Simulation summary

formula  space group  system  method  linear thermal expansion at 300 K in dynamics under a universal potential [10⁻⁶/K]
YRu2B2  #70  temperature: 1200  PET-MAD, by classical dynamics at 300 K  7.5
VReCo2B2  #31  temperature: 1600  PET-MAD, by classical dynamics at 300 K  8.3
TmTl7  #225  temperature: 800  PET-OMat, by classical dynamics at 300 K  40.3
ZrNbSi  I4/mmm  temperature: 1600  PET-MAD, by classical dynamics at 300 K  6.8
Al4CO4  #36  temperature: 1600  PET-MAD, by classical dynamics at 300 K  5.0